First-principles data

According to HISS, O interstitial near the interface of SiO₂ and Si₀.₇₅Ge₀.₂₅(001) strained to Si (1.7 Å into the Si₀.₇₅Ge₀.₂₅ from interface 1, 3 Si neighbours at charge +2, 2 Si at charge 0) (remark: one site in one model; one charge is only metastable; its rebonding leaves an atom further out short of a bond; the same calculation in HSE06 missed its lab check) has a thermodynamic charge transition level ε(+1/0) referenced to the Si₀.₇₅Ge₀.₂₅ valence band maximum of -1.23 eV.